| crystal | symmetry | case | method | remark | result |
|---|---|---|---|---|---|
| bare W(110) | - | reaction [C4H10O3P]H* + MoCl5 → [C4H10O3P]MoCl4* + HCl at a full inhibitor layer of butylphosphonic acid (bound by BuPO3H2 → PC4H10O3* + ½ H2; 5.4 per nm²), 1.48 nm² cell, gas at 10 Pa | transition-state theory on r2SCAN+rVV10 | not checked against measurements; each molecule is taken to wait as the bound ion; from a constrained structure, not a true saddle; the adsorbed precursor is ionized, so this holds only at about one per cell; with estimated vibrations | common logarithm of the net per-site reaction rate in s⁻¹ at 250 °C, competition from other reactions ignored -11.6; common logarithm of the net per-site reaction rate in s⁻¹ at 400 °C, competition from other reactions ignored -6.5; common logarithm of the net per-site reaction rate in s⁻¹ at 550 °C, competition from other reactions ignored -4.2 |
| TiC (titanium(IV) carbide) | Fm-3m, No. 225 | brittle cleavage parallel to the (311) crystallographic plane, fracture surfaces ending in C and Ti layers respectively, originally 0.65 Å apart | DFT-r2SCAN | not checked against measurements; r2SCAN probably overstates the clean faces' magnetism | unrelaxed work of separation (both surfaces combined) 8.87 J/m²; theoretical cohesive strength for rigid-block separation 51.8 GPa; separation δ at maximum traction 0.6 angstrom; rigid separation energy per cut bond 1.72 eV |
| single Cu adatom on a pseudomorphic monolayer Cu film on Ta(110) | - | - | DFT-PBEsol | not checked against measurements; the adatom is metastable, as it's lower once it enters or rearranges the surface; the adatom is partly embedded, or the surface buckles under it; the added element's arrangement is assumed | E_d (hopping, easiest direction) 0.109 eV; E_a for exchange with a surface atom 0.071 eV |
| wurtzite GaN with 25% Mg and 25% Hf on the cation sublattice | - | fully relaxed, single Ga24Mg12Hf12N48 SQS | DFT-HSE06 | not checked against measurements | clamped static relative permittivity perpendicular to the c axis 10.02; static dielectric tensor component ε_33 at fixed strain 13.68 |
| amorphous SiO2 surface bearing 4.1 OH groups per nm² | - | reaction O-[C3H9Si]* + Ru(EtCp)2 → O-Ru(EtCp)* + [C3H9Si]EtCp (Ru(EtCp)2 = bis(ethylcyclopentadienyl)ruthenium) at a full inhibitor layer of (diethylamino)trimethylsilane (bound by SiMe3(NEt2) + H* → SiC3H9* + C4H11N; 2.8 per nm²), less one molecule per cell,, supercell area of 1.45 nm² | optB88-vdW//r2SCAN+rVV10 | not checked against measurements; one patch of a glass that a learned potential made; the slab has a lower form | adsorbed-product state energy with respect to the isolated reactants 2.37 eV; reaction energy including product desorption, relative to the separated reactants 3.40 eV |
| Rh on Ru's site in amorphous Ru50Zr50 | - | mean over sites | DFT-r2SCAN | this method missed its lab check; a learned potential made the glass; sites were chosen for an easy hop of the host's atom | activation energy offset from ruthenium self-diffusion by vacancy hopping (migration energy difference minus vacancy binding energy) -0.07 eV |
| an O vacancy with added NH near the interface of amorphous HfO2 on amorphous In2O3 | - | 0.0 Å into the amorphous HfO2 from interface 1 | DFT-r2SCAN | one site in one model; a metastable level in HSE06; the glass itself may hold the carrier; the same calculation in HSE06 missed its lab check | +1/0 CTL referenced to the VBM of amorphous In2O3 0.25 eV |
| gas-phase reaction IrHF2 → IrF + HF | - | - | transition-state theory on r2SCAN-D4//PBE0-D3(BJ) | not checked against measurements; the saddle lies below the separated products; spin-orbit coupling is treated only roughly | log10 of the first-order rate coefficient at the high-pressure limit, in s⁻¹, at 200 °C -9.9; log10 of the first-order rate coefficient at the high-pressure limit, in s⁻¹, at 300 °C -5.4; log10 of the first-order rate coefficient at the high-pressure limit, in s⁻¹, at 400 °C -2.2 |
| (O2)_i in amorphous In–Ga–Zn–O (In:Ga:Zn = 1:4:1) | - | next to a cavity, relaxed structure at charge 0: triplet-state O2, first O not metal-bound, second O bound to In at 2.62 Å, E_F = E_C, O2 gas reference | DFT-r2SCAN | a learned potential made the glass; not checked against measurements, and a related check on crystals missed; without dispersion; one site in one model; includes a lasting rearrangement of the glass | E_f (q = 0) 1.19 eV |
| bare α-Al2O3(0001) | - | etch step *AlCl + HCl(g) → *AlCl-Cl + H (on 1 O) (HCl splitting its H-Cl bond; once the site has reacted with 1 HCl), 1.37 nm² cell | HSE06-D3(BJ)//r2SCAN+rVV10 | not checked against measurements; a barrierless path may exist | activation energy from the adsorbed state 0.80 eV; transition-state energy relative to the separated reactants -0.12 eV; barrier height for the reverse reaction 0.29 eV |
| the gas-phase dissociative ionization e⁻ + CH3CF=CH2 → CH2CFCH2 + H⁺ + 2 e⁻ | - | parent molecule: 2-fluoropropene | ωB97M-V//ωB97X-D3(BJ) | - | minimum energy thermochemically required for the reaction at 0 K 17.24 eV |
| Ba + Lu system (two neutral atoms in free space) | - | lowest-energy state found, zero impact parameter, as a function of c.m. collision energy | scalar-relativistic PBE0 | not checked against measurements | apsis of the collision at 1 eV 2.418 angstrom; apsis of the collision at 3 eV 2.200 angstrom; apsis of the collision at 10 eV 1.893 angstrom; apsis of the collision at 30 eV 1.593 angstrom; apsis of the collision at 100 eV 1.271 angstrom; apsis of the collision at 300 eV 1.001 angstrom |
| AlPd5I2 | I4/mmm, No. 139 | r2SCAN-relaxed structure | DFT-HSE06 | without dispersion, so weakly bound layers or chains may lie too far apart | specific Sharvin conductance, (001) plane 0.0573 ×10¹⁵ S/m²; specific Sharvin conductance, (100) plane 0.182 ×10¹⁵ S/m²; specific Sharvin conductance, (110) plane 0.233 ×10¹⁵ S/m²; specific Sharvin conductance, (101) plane 0.180 ×10¹⁵ S/m²; specific Sharvin conductance, (111) plane 0.231 ×10¹⁵ S/m² |
| second intermediate in the aqueous cleavage of the Si-N bond of Si(NH2)2F-NHSiH3 (a cluster model of silicon nitride) by water (helped by F⁻) | - | 3 further explicit waters, etchant at 1 mol/L, associative path; at this point: adduct | ωB97M-V/SMD//B3LYP-D4 | - | Wiberg bond order between the central Si and the leaving N 0.74; IAO atomic charge at the Si centre 1.80 e; IAO charge on the leaving N -1.19 e; Wiberg bond index of the newly formed Si–O bond 0.74 |
| reaction SnF(NH2)3(g) + e⁻ → Sn(NH2)3⁺(g) + F⁻(g) + e⁻ | - | - | B2GP-PLYP-D3(BJ)//ωB97X-D3(BJ) | not checked against measurements; a structure keeps a stray imaginary mode | minimum energy thermochemically required for the reaction at 0 K 8.20 eV |
| gas-phase DEA reaction CoOBr2 + e⁻ → CoBr2 + O⁻ | - | - | PBE0-D3(BJ)//ωB97X-D3(BJ) | not checked against measurements | minimum energy thermochemically required for the reaction at 0 K 0.39 eV |
| 2H-WS2 (P63/mmc) with P on 6.25% of the S sites (2.3×10²¹ cm⁻³) | - | bulk layered crystal, periodic array of neutral dopants, at the undoped r2SCAN+rVV10 lattice, no spin-orbit coupling | TASK on r2SCAN+rVV10 geometries | not checked against measurements | energy of the conduction valley at 0.25 of the way from K to H relative to the band edge (undoped host) 0.022 eV; change on doping in the energy of the conduction valley at 0.25 of the way from K to H relative to the band edge 0.034 eV |
| splitting of surface-bound C2H2 into 2 surface-bound CH fragments on silicon-terminated TaSi2(10-12) | - | - | rev-vdW-DF2 | - | r‡(C–C), breaking bond 1.79 angstrom; magnitude of the imaginary vibrational wavenumber at the saddle point, slab kept rigid 404 cm^-1; net adsorbate charge at the transition state from Bader analysis -2.14 e; ZPVE correction to the forward barrier height -0.10 eV |
| reaction N2H4* + O* → NH2NH* + OH* on the Ru(10-15) surface | - | - | r2SCAN+rVV10//rev-vdW-DF2 | not checked against measurements | energy change of the surface reaction, each species adsorbed on its own -0.18 eV |
| Ba2ZrO4 member of the Ruddlesden-Popper homologous series | - | film orientation: (001), biaxial strain: 0%, space group: P42/ncm, axes: ideal Ruddlesden-Popper cell with a ≤ b | DFT-PBEsol | the same calculation in r2SCAN+rVV10 missed its lab check; functionals give different space groups; r2SCAN+rVV10 missed a lab check of how strain shifts anatase's soft mode | polar soft-mode frequency ω_SM along a 95 cm^-1; frequency of the soft mode polarized along b 95 cm^-1; wavenumber of the soft transverse optical phonon polarised along c 153 cm^-1; proportion of the ionic dielectric response along a arising from the soft phonon 0.55; Δε_soft/ε_ion along b 0.55; soft-mode fraction of the ionic dielectric constant along c 0.48 |
| gas-phase dissociative ionization e⁻ + SnMe2F2 → SnMe2F + F⁺ + 2 e⁻ | - | - | PBE0-D3(BJ)//ωB97X-D3(BJ) | not checked against measurements | minimum energy thermochemically required for the reaction at 0 K 22.47 eV |
| vacancy-compensated antipolar Pbca-Hf0.5Zr0.5O2 (3.12 cation% Y, 3.12 cation% Sc, 1.56% of O sites vacant) | - | fully relaxed, single Hf15Zr15YScO63 SQS | HSE06 on r2SCAN+rVV10 geometries | not checked against measurements | calculated bandgap energy (counting any defect levels) 5.14 eV |
| F⁻-assisted reaction Si(OH)2F-OSiH3 + H2O (aq, Si-O cleavage, SiO2 cluster model) | - | 1 M etchant, 3 more waters treated explicitly, associative channel | DLPNO-CCSD(T)/CBS//B3LYP-D4 plus ωB97M-V/SMD solvation | this method missed its lab check | ΔG of the reactant complex vs. separated reactants (25 °C) 6.8 kJ mol⁻¹; ΔG‡(TS1) vs. separated reactants (Si–O formation, 25 °C) 39.6 kJ mol⁻¹; ΔG of the first intermediate (adduct) vs. separated reactants at 25 °C 39.7 kJ mol⁻¹; ΔG of the second intermediate vs. separated reactants (adduct, 25 °C) 39.3 kJ mol⁻¹; ΔG(isolated reactants → TS3) at 25 °C with Si-O bond breaking and H transfer in TS3 46.4 kJ mol⁻¹; G_rel of the product complex (25 °C, reference: infinitely separated reactants) 22.3 kJ mol⁻¹ |
| breakdown of surface-bound AlH(CH3)2 to adsorbed AlH(CH3) and CH3 fragments on Al-terminated θ-CuAl2(001) already covered by 2.2 × 10¹⁴ acac ligands/cm² | - | 1.83 nm² cell, acac: acetylacetonate | optB88-vdW//rev-vdW-DF2 | the same calculation in rev-vdW-DF2 missed its lab check on clean surfaces' barriers; the surface itself rearranges; the layer rearranges into a higher form than its reference, and a lower one may exist; the layer has a lower arrangement that the search missed; counts from the reactant's rearranged layer | reverse activation barrier from the separately adsorbed products 0.54 eV |
| thermal atomic layer deposition of rhodium on Rh(211) from cyclopentadienylbis(ethylene)rhodium(I) with H2O as the co-reactant | - | doses: 10 Pa for 2 s then 100 Pa for 10 s, with 5 s purges | a mean-field microkinetic model on r2SCAN+rVV10//rev-vdW-DF2 (worse than guessing on published processes) | this model missed its lab check; every site acts as a step edge in the model; the precursor already loosens a ligand as it lands; the model has no sink for the precursor's carbon, so any that stays limits growth; the slab's lower magnetic state isn't used | ALD window lower temperature limit, 50–400 °C scan 250 °C |
| a-InGaZnO (In:Ga:Zn = 1:2:1) | - | O atom (bonded to 1 In and 2 Ga; 2.11 Å from the defect) at interstitial H (charge +1; as a hydroxyl; nearest metals Ga at 2.4 Å, Zn at 2.7 Å, In at 2.7 Å, Ga at 2.8 Å and In at 3.0 Å) | DFT-r2SCAN | such values missed their lab check; a learned potential made the glass | ¹⁷O quadrupole coupling constant (C_Q) 4.59 MHz; EFG tensor asymmetry 0.20 |
| As + Br system (two neutral atoms in free space) | - | lowest-energy state found, zero impact parameter, as a function of c.m. collision energy | scalar-relativistic CCSD(T) | not checked against measurements | apsis of the collision at 1000 eV 0.608 angstrom |
| gas-phase dissociative electron attachment e⁻ + In(vinyl)3 → In(vinyl)2 + C2H3⁻ | - | - | r2SCAN-D4//ωB97X-D3(BJ) | not checked against measurements | minimum energy thermochemically required for the reaction at 0 K 2.32 eV |
| gaseous Co(CO)2(NO)(PEt3) | - | - | PBE0-D3(BJ) | - | central-atom-to-ligand Co-C distance 1.774 angstrom; central-atom-to-ligand Co-N distance 1.639 angstrom; central-atom-to-ligand Co-P distance 2.190 angstrom; intrinsic atomic orbital (IAO) charge of the central Co atom 0.60 e; Bader charge of the central Co atom 0.57 e |
| pre-reaction complex of the gas-phase protolysis HfCl4 + N2H4 → Hf(NH2NH)Cl3 + HCl | - | spin-zero state | ωB97X-D3(BJ) | - | d(H–Cl) for the bond formed by the reaction 2.81 angstrom; H–Cl Mayer BO (bond made in the reaction) 0.00 |
| HfO2:(La,Mo) in the polar Pca2₁ phase, on 6.25% and 3.12% of cation sites respectively | - | fully relaxed (zero stress), one Hf29La2MoO64 SQS realization, single ferroelectric domain, Voigt axes 1 ∥ long lattice vector and 3 ∥ P counted from fluorite | r2SCAN+rVV10 | not checked against measurements | piezoelectric tensor component d33 -2.6 pm/V; piezoelectric tensor component d31 -5.1 pm/V; piezoelectric tensor component d32 -1.7 pm/V; piezoelectric tensor component d15 -3.3 pm/V; piezoelectric tensor component d24 7.3 pm/V; effective d33,f of a film clamped by its substrate, along c -4.55 pm/V |
| SiCl4 adsorbate on Ir(111) | - | - | optB88-vdW//rev-vdW-DF2 | the same calculation in rev-vdW-DF2 missed its lab check on binding energies | Gibbs adsorption energy within the harmonic approximation at 200 °C and 10 Pa 0.58 eV; Gibbs adsorption energy within the harmonic approximation at 300 °C and 10 Pa 0.81 eV; Gibbs adsorption energy within the harmonic approximation at 400 °C and 10 Pa 1.03 eV |